Calculated properties

Within ωB97M-V/SMD//B3LYP-D4, oxalic acid cleavage of the Ta-O bond in TaO(OH)2-OTaO(OH)2, a cluster model of Ta2O5, in aqueous solution (explicit solvation by 3 further H2O, 1 mol dm⁻³ etchant, mechanism in which the metal first coordinates the new ligand) (remark: this method missed its lab check; includes the metal's uptake of water; the metal may hold too few waters; forms with a further bridge, which can be much lower, were left out) is found to have a relative Gibbs energy of IM3 (bond unbroken, new non-aqua ligand on the metal center, separated reactants = 0, 25 °C) of -128.5 kJ/mol, a G_rel of the 4th TS (Ta–O bond-breaking step, 25 °C, separated reactants as reference) of -92.4 kJ/mol and a ΔGPC relative to isolated reactants (T = 25 °C) of -119.3 kJ/mol.
the reaction of the HF2⁻ anion with Sn(OH)3–OSn(OH)3 (model compound for SnO2) that cleaves the Sn–O linkage in water (no extra explicit waters, [etchant] = 1 mol/L, route where the incoming group first coordinates the metal) was studied in LC-ωPBE-D3(BJ)/SMD//B3LYP-D4 (remark: this method missed its lab check; includes the metal's uptake of water; the metal may hold too few waters; with so few waters the separated reactants lie too high, so the etchant seems too reactive; forms with a further bridge, which can be much lower, were left out), where its relative Gibbs energy of IM3 (bond unbroken, new non-aqua ligand on the metal center, separated reactants = 0, 25 °C) equals -84.7 kJ/mol and its G_rel of the 4th TS (Sn–O bond-breaking step, 25 °C, separated reactants as reference) equals -43.9 kJ/mol.
the aqueous cleavage of the Si-N bond of SiCl(OH)2-NHSiH3 (a cluster model of nitride with leftover Cl) by HO2⁻ (keeping its O-O bond) (3 added explicit waters, c(etchant) = 1 mol/L, along the associative path) was studied in DLPNO-CCSD(T)/CBS//B3LYP-D4 plus ωB97M-V/SMD solvation (remark: this method missed its lab check), where its G_rel of the 3rd intermediate (adduct, T = 25 °C, zero at isolated reactants) equals 11.8 kJ/mol, its G_rel of the 4th TS (Si–N bond-breaking step, 25 °C, separated reactants as reference) equals 13.4 kJ/mol and its ΔGPC relative to isolated reactants (T = 25 °C) equals -31.9 kJ/mol.
Within ωB97M-V/C-PCM//B3LYP-D4, F⁻-mediated splitting of Si(OSiH3)F2-OSiH3 (SiO2 model cluster) at its Si–O bond under aqueous conditions (4 added explicit waters, c(etchant) = 1 mol/L, along the associative path) (remark: this method missed its lab check) is found to have a G_rel of the 3rd intermediate (adduct, T = 25 °C, zero at isolated reactants) of 20.0 kJ/mol and a ΔGPC relative to isolated reactants (T = 25 °C) of -3.6 kJ/mol.
Within LC-ωPBE-D3(BJ)/SMD//B3LYP-D4, hydrolytic Si–N scission mediated by aqueous H3PO4 in a SiF3-NHSi(NH2)3 cluster representing silicon nitride (3 added explicit waters, c(etchant) = 1 mol/L, along the associative path) (remark: this method missed its lab check) is found to have a G_rel of the 3rd intermediate (adduct, T = 25 °C, zero at isolated reactants) of -36.4 kJ/mol, a G_rel of the 4th TS (Si–N bond-breaking step, 25 °C, separated reactants as reference) of -28.2 kJ/mol and a ΔGPC relative to isolated reactants (T = 25 °C) of -63.0 kJ/mol.
Within ωB97M-V/C-PCM//B3LYP-D4, the HF2⁻-induced splitting of the Si–N bond of the water-solvated silicon nitride cluster Si(NHSiH3)F2-NHSiH3 (3 added explicit waters, c(etchant) = 1 mol/L, along the associative path) (remark: this method missed its lab check) is found to have a G_rel of the 3rd intermediate (adduct, T = 25 °C, zero at isolated reactants) of 10.9 kJ/mol.
Within PBE0-D3(BJ)/SMD//B3LYP-D4, the aqueous cleavage of the Si-O bond of SiF3-OAl(OH)3⁻ (a cluster model of a silicate of Al) by water (3 additional explicit water molecules, pure water, associative mechanism) (remark: this method missed its lab check; includes the metal's uptake of water; the metal may hold too few waters; forms with a further bridge, which can be much lower, were left out) is found to have a G_rel of the 3rd intermediate (adduct, T = 25 °C, zero at isolated reactants) of 10.5 kJ/mol, a Gibbs free energy of TS4 (Si–O bond formation) relative to the separated reactants at 25 °C of 37.1 kJ/mol, a free energy ΔG of the fourth reaction intermediate referenced to infinitely separated reactants (adduct, 25 °C) of 29.2 kJ/mol, a G_rel of the 5th intermediate (adduct, T = 25 °C, referenced to separated reactants) of 35.9 kJ/mol, a G(TS6, Si-O breaking) − G(separated reactants) at 25 °C of 51.5 kJ/mol and a ΔGPC relative to isolated reactants (T = 25 °C) of 11.6 kJ/mol.
the H2PO4⁻-induced splitting of the Si–N bond of the water-solvated silicon nitride cluster Si(NH2)F2-NHSiH3 (3 added explicit waters, c(etchant) = 1 mol/L, along the associative path) was studied in ωB97M-V/SMD//B3LYP-D4 (remark: this method missed its lab check), where its G_rel of the 3rd intermediate (adduct, T = 25 °C, zero at isolated reactants) equals -15.6 kJ/mol, its G_rel of the 4th TS (2 hydrogen transfers, 25 °C, zero at separated reactants) equals -15.1 kJ/mol, its free energy ΔG of the fourth reaction intermediate referenced to infinitely separated reactants (adduct, 25 °C) equals -58.7 kJ/mol, its Gibbs free energy at 25 °C of the fifth transition structure (breaking Si–N bond) referenced to the infinitely separated reactants equals -28.9 kJ/mol and its ΔGPC relative to isolated reactants (T = 25 °C) equals -56.1 kJ/mol.